A neutral gold vacancy (next to 8 Au and 4 Cu) in PdAu$_{6}$Cu (P4/mmm) (32-atom cell, from the pure elements) was studied in r2SCAN meta-GGA, where its formation energy equals 0.57 eV.
A neutral H vacancy in CeRuSiH (P4/nmm) (32-atom cell, from the pure elements) was studied in SevenNet-l3i5 (machine-learned potential), where its formation energy equals 0.88 eV.
Within r2SCAN meta-GGA, a neutral oxygen vacancy (site 2 of 2) in BaSr$_{7}$Ti$_{8}$O$_{24}$ (Pm$\bar{3}$m) (40-atom cell, from the pure elements) (remark: doubtful: the cells may be in different spin or electronic states, so their differences needn't come from the stated change) is found to have a formation energy of 5.96 eV.
Within MACE-MPA-0 (machine-learned potential), a neutral Ag vacancy (site 1 of 4) in Ag5Al3 (P-4m2) (32-atom cell, Ag-rich) is found to have a formation energy of 0.62 eV.
Within PET-OMat-S (machine-learned potential), a neutral Zn vacancy (site 5 of 5) in Hg2Zn5S6Te (R3m) (42-atom cell, from the pure elements) is found to have a formation energy of 1.65 eV.
Within HSE06 hybrid DFT, a neutral arsenic vacancy in Fr$_{2}$GeAs$_{2}$ (C2/c) (30-atom cell, from the pure elements) (remark: doubtful: it includes the strain energy of another functional's geometry) is found to have a formation energy of 1.81 eV.
A neutral scandium vacancy (7-fold site) in Sc$_{2}$SiS (Cmcm) (32-atom cell, from the pure elements) was studied in PET-MAD-S 1.6 (machine-learned potential), where its formation energy equals 2.85 eV.
A neutral bromine vacancy (site 2 of 3) in Rb$_{2}$AgBr$_{3}$ (Pnma) (48-atom cell, from the pure elements) was studied in DFT (PBEsol) (remark: doubtful), where its formation energy equals 3.54 eV.
Within PET-OMat-S (machine-learned potential), a neutral gold vacancy (next to 3 Au, 3 In and 5 Ni) in PdNi$_{3}$Au$_{3}$In$_{3}$ (P3m1) (30-atom cell, from the pure elements) is found to have a formation energy of 1.53 eV.
Within HSE06+D3(BJ), a neutral C vacancy (3-fold site) in CoC4N2H8O4 (C2/m) (38-atom cell, from the pure elements) (remark: doubtful: it includes the strain energy of another functional's geometry) is found to have a formation energy of 4.84 eV.
A neutral Pb vacancy (site 1 of 2) in Mg2Pb2SnS5 (R3m) (30-atom cell, from the pure elements) was studied in HSE06 hybrid DFT, where its formation energy equals 0.63 eV.
A neutral strontium vacancy in Sr$_{3}$RhIn$_{3}$Sn$_{2}$ (P31m) (27-atom cell, from the pure elements) was studied in rev-vdW-DF2 (remark: doubtful: it includes the strain energy of another functional's geometry), where its formation energy equals 2.82 eV.
A neutral fluorine vacancy (2-fold site) in VInSbF$_{6}$ (P3) (27-atom cell, from the pure elements) was studied in rVV10, where its formation energy equals 3.83 eV.
A neutral oxygen vacancy (next to 1 Al and 3 Mg) in MgLuAlO$_{4}$ (R3m) (28-atom cell, from the pure elements) was studied in HSE06 hybrid DFT (remark: doubtful: it includes the strain energy of another functional's geometry), where its formation energy equals 6.57 eV.
A neutral antimony vacancy in Pd$_{5}$Au$_{2}$Sb (C2/m) (32-atom cell, from the pure elements) was studied in r2SCAN meta-GGA, where its formation energy equals 2.87 eV.
The neutral tin self-interstitial in Zr$_{3}$Nb$_{2}$Sn$_{3}$ (P6$_{3}$/mcm) (32-atom cell, from the pure elements) was studied in MACE-MPA-0 (machine-learned potential), where its formation energy equals 0.17 eV.
A neutral cadmium-on-polonium antisite in Cs$_{2}$Cd$_{2}$SPo$_{2}$ (C2/m) (28-atom cell, from the pure elements) was studied in r2SCAN meta-GGA, where its formation energy equals 2.70 eV.
A neutral P-on-Ga antisite in GaAlB2P4 (Cm) (32-atom cell, from the pure elements) was studied in DFT (PBEsol), where its formation energy equals 1.71 eV.
A neutral antimony vacancy (5-fold site) in HfSb$_{2}$ (P4/nmm) (24-atom cell, Sb-rich) was studied in optB88-vdW (remark: doubtful: it includes the strain energy of another functional's geometry), where its formation energy equals 2.47 eV.
Within r2SCAN meta-GGA, a neutral arsenic vacancy (site 1 of 6) in AlBAs$_{2}$ (P1) (24-atom cell, from the pure elements) is found to have a formation energy of 2.97 eV.
A neutral carbon vacancy in CsCO$_{3}$ (R$\bar{3}$c) (40-atom cell, from the pure elements) was studied in MACE-MPA-0 (machine-learned potential) (remark: doubtful: it relaxed to a cell whose proportions differ from the given one's by over 8%), where its formation energy equals 6.70 eV.
A neutral nickel vacancy (site 2 of 3) in Ni$_{3}$Cu (I4/mmm) (32-atom cell, Ni-rich) was studied in MACE-MPA-0 (machine-learned potential), where its formation energy equals 1.37 eV.
Within HSE06 hybrid DFT, a neutral copper vacancy (site 1 of 2) in InCu$_{3}$O$_{2}$ (Ibam) (36-atom cell, from the pure elements) (remark: doubtful: it includes the strain energy of another functional's geometry) is found to have a formation energy of 0.31 eV.
A neutral P vacancy (site 1 of 2) in In5N3P2 (R3m) (30-atom cell, from the pure elements) was studied in r2SCAN meta-GGA, where its formation energy equals 0.72 eV.